PBEsol predicts that Rb2InScS4 in P-3m1 (remark: without LO-TO splitting) has a highest optical phonon frequency at Γ of 339 cm^-1. r²SCAN-L gives BaAg2AlSn in Imm2 an electronic DOS in a window of about ±0.2 eV centered on the Fermi energy of 0.420 states/eV per atom.